First-principles data

Within LDA, a 2D sheet of GaSbSe₂Te (in-plane strain: +3%, biaxial) is found to have a strain energy of 14.04 meV/atom and an avg. in-plane σ2D (tension > 0) of 2.655 N/m. Within non-SCC DFTB (tight binding), low cristobalite (silica) (+1.2% [100] uniaxial strain) is found to have a strain energy of 0.428 meV/atom and a uniaxial stress (tension positive) of 0.860 GPa. Within PET-MAD-S 1.6 (machine-learned potential), GeSiN₂O in Cm ((001) biaxial strain, ε = -3.6%) is found to have a strain energy of 30.89 meV/atom and a mean in-plane stress σ∥ (positive = tensile) of -11.11 GPa. Within PET-OMat-S (machine-learned potential), In₅GaN₆ in P3m1 ((0001) biaxial strain, ε = -3%) is found to have a strain energy of 22.30 meV/atom and a mean in-plane stress σ∥ (positive = tensile) of -8.077 GPa. InAlBi2 in P-4m2 (+2.4% biaxial strain in the (001) plane) was studied in rSCAN, where its strain energy equals 6.692 meV/atom and its mean in-plane stress σ∥ (positive = tensile) equals 1.247 GPa. Within Tersoff (force field), 39R-silicon carbide ((0001) biaxial strain, ε = +4.5%) is found to have a strain energy of 70.44 meV/atom and a mean in-plane stress σ∥ (positive = tensile) of 22.22 GPa. cadmium gallate spinel ((001) biaxial strain, ε = +1%) was studied in MACE-MPA-0 (machine-learned potential), where its strain energy equals 0.913 meV/atom and its mean in-plane stress σ∥ (positive = tensile) equals 1.228 GPa. Within EAM (force field), TiW₂ in Cmmm ((001) biaxial strain, ε = -1.5%) is found to have a strain energy of 10.41 meV/atom and a mean in-plane stress σ∥ (positive = tensile) of -6.968 GPa. Within PBE, Sn2Sb2Se5 in Cm (-2% uniaxial strain along [100]) is found to have a strain energy of 1.849 meV/atom and a uniaxial stress (tension positive) of -0.997 GPa. MgCo₆Si₄Ge₂ in P3m1 ((0001) biaxial strain, ε = -1%) was studied in SevenNet-l3i5 (machine-learned potential), where its strain energy equals 2.568 meV/atom and its mean in-plane stress σ∥ (positive = tensile) equals -3.388 GPa. Within r2SCAN, tiemannite (mercury selenide) ((001) biaxial strain, ε = +0.75%) is found to have a strain energy of 0.305 meV/atom and a mean in-plane stress σ∥ (positive = tensile) of 0.239 GPa. Within rigid-ion Morse (force field), Zn2SnO4 in Pbam (-0.5% biaxial strain in the (001) plane) is found to have a strain energy of 0.528 meV/atom and a mean in-plane stress σ∥ (positive = tensile) of -1.498 GPa. Within SevenNet-0 (machine-learned potential), Zr3NbC4 in R-3m (+1.2% uniaxial strain along [1-100]) is found to have a strain energy of 1.831 meV/atom and a uniaxial stress (tension positive) of 3.903 GPa. CoPt3Ni2Cu6 in Pmm2 (+1.2% biaxial strain in the (100) plane) was studied in EAM (force field), where its strain energy equals 2.513 meV/atom and its mean in-plane stress σ∥ (positive = tensile) equals 2.825 GPa. Within PBEsol, Mg₂Cd₃Zn₃O₈ in P3m1 (+2.4% [0001] uniaxial strain) is found to have a strain energy of 2.891 meV/atom and a uniaxial stress (tension positive) of 3.072 GPa. CoNi₃ in I4/mmm (+3% [001] uniaxial strain) was studied in EAM (force field), where its strain energy equals 4.027 meV/atom and its uniaxial stress (tension positive) equals 3.995 GPa. ZrSnS₃Se in P3m1 (+1.5% [11̄00] uniaxial strain) was studied in PET-OMat-S+D3(BJ) (machine-learned potential), where its strain energy equals 1.784 meV/atom and its uniaxial stress (tension positive) equals 1.661 GPa. Zn5SSe2Te2 in Imm2 (-1.6% uniaxial strain along [100]) was studied in CHGNet 0.3.0 (machine-learned potential), where its strain energy equals 0.651 meV/atom and its uniaxial stress (tension positive) equals -0.479 GPa. anti-CdCl2-type cesium oxide ((0001) biaxial strain, ε = +2.4%) was studied in LDA, where its strain energy equals 3.870 meV/atom and its mean in-plane stress σ∥ (positive = tensile) equals 0.810 GPa. Ta2WMoC4 in Amm2 (-1.5% biaxial strain in the (010) plane) was studied in r2SCAN (remark: doubtful), where its strain energy equals 11.85 meV/atom. CoAuAl₃ in P3m1 (-1% [0001] uniaxial strain) was studied in MACE-MPA-0 (machine-learned potential), where its strain energy equals 1.072 meV/atom and its uniaxial stress (tension positive) equals -2.275 GPa. K₃TaNb₂O₉ in P4mm (under +3% shear between [110] and [001]) was studied in PET-OMat-S (machine-learned potential) (remark: doubtful: the cells may differ in a second way, such as a distortion that only some of them made, so their differences needn't come from the stated change), where its strain energy equals 1.824 meV/atom. Within MACE-MPA-0 (machine-learned potential), NaNbO3 in R3m (+2.4% biaxial strain in the (0001) plane) is found to have a strain energy of 10.50 meV/atom and a mean in-plane stress σ∥ (positive = tensile) of 5.165 GPa. Within MACE-MPA-0 (machine-learned potential), ordered Ta₀.₅Nb₀.₅N in Imm2 (+2% [001] uniaxial strain) is found to have a strain energy of 6.927 meV/atom and a uniaxial stress (tension positive) of 10.14 GPa. YInN₂ in P4/nmm (+1.6% [110] uniaxial strain) was studied in PET-MAD-S 1.6+D3(BJ) (machine-learned potential), where its strain energy equals 2.458 meV/atom and its uniaxial stress (tension positive) equals 3.513 GPa. cubic gallium nitride (biaxially strained by +3% in the (110) plane, cell otherwise fixed) was studied in PET-OMAD-S (machine-learned potential), where its strain energy equals 26.20 meV/atom and its mean in-plane stress σ∥ (positive = tensile) equals 11.53 GPa. Within SevenNet-0 (machine-learned potential), ordered Ga₀.₇₅Al₀.₂₅As in P3m1 ((0001) biaxial strain, ε = +0.5%) is found to have a strain energy of 0.445 meV/atom and a mean in-plane stress σ∥ (positive = tensile) of 0.592 GPa. Within PBE, cubic tungsten trioxide ((001) biaxial strain, ε = -0.5%) is found to have a strain energy of 1.820 meV/atom and a mean in-plane stress σ∥ (positive = tensile) of -3.399 GPa. Na₃ScCl₆ in P2₁/c ((001) biaxial strain, ε = -2.4%) was studied in PET-OMAD-S (machine-learned potential), where its strain energy equals 4.115 meV/atom and its mean in-plane stress σ∥ (positive = tensile) equals -1.192 GPa. BaAl4 in I4/mmm (+1.5% biaxial strain in the (001) plane) was studied in SevenNet-l3i5 (machine-learned potential), where its strain energy equals 2.052 meV/atom and its mean in-plane stress σ∥ (positive = tensile) equals 0.899 GPa. ZnSiN2 in R-3m (-3% biaxial strain in the (0001) plane, other dimensions held) was studied in SevenNet-l3i5 (machine-learned potential), where its strain energy equals 40.70 meV/atom and its mean in-plane stress σ∥ (positive = tensile) equals -26.42 GPa. Within PW91, β-PbO2 in P42/mnm (-1% uniaxial strain along [001]) is found to have a strain energy of 0.705 meV/atom and a uniaxial stress (tension positive) of -1.442 GPa.